Calculated properties

adsorbed N2H4 on Ru(0001) (cyclopentadienyl precoverage 1.9 nm⁻²) (cell cross-section 1.59 nm^2) was studied in rev-vdW-DF2, where its shortest adsorbate-to-substrate N–Ru bond distance equals 2.19 Å, its intramolecular N–H bond length of the adsorbed species equals 1.03 Å and its length of the N–N bond in the adsorbed state equals 1.47 Å.
Within r2SCAN+rVV10, Li adatom on free-standing 1H-WSe2 monolayer with a WSe_3 vacancy cut from the upper face, one W removed with three of its Se neighbours (adatom site after deposition from below) (remark: this method missed its lab check) is found to have a Δz from the sheet mid-plane (positive upward) of -2.03 Å.